DFT (PBEsol) gives the (111) surface plane of L12 TiZn₃ (6.7 Å thick) a surface formation energy of 1.7 J/m^2. MACE-MPA-0 (machine-learned potential) gives the point defect Sbᵢ⁰ in BiSb₃Te₆ (Cm) (30-atom supercell, referenced to the pure elements) (remark: doubtful: it includes the strain energy of another functional's geometry) a defect formation enthalpy ΔHf of 1.7 eV. rigid-ion Morse (force field) predicts that Ba2SrCo3O6 (C2) has a K0 of 70 GPa. DFT (PBE) gives zirconium diphosphide (ZrP₂) (Pnma) a density of electronic states g(E) within roughly 0.4 eV on either side of the Fermi level of 0.172 states/eV per atom.